First-principles data

[r²SCAN+rVV10] La5Sb2 [C2/c]: orbital-resolved DOS at EF for La 5d (eV⁻¹ per La atom) = 0.81, orbital-resolved DOS at EF for La 4f (eV⁻¹ per La atom) = 0.070, orbital-resolved DOS at EF for Sb 5s (eV⁻¹ per Sb atom) = 0.011, orbital-resolved DOS at EF for Sb 5p (eV⁻¹ per Sb atom) = 0.089
[r²SCAN+rVV10] CaY4Sb5 [Immm, #71]: orbital-resolved DOS at EF for Ca 3d (eV⁻¹ per Ca atom) = 0.14, orbital-resolved DOS at EF for Y 4d (eV⁻¹ per Y atom) = 0.15, orbital-resolved DOS at EF for Sb 5s (eV⁻¹ per Sb atom) = 0.003, orbital-resolved DOS at EF for Sb 5p (eV⁻¹ per Sb atom) = 0.35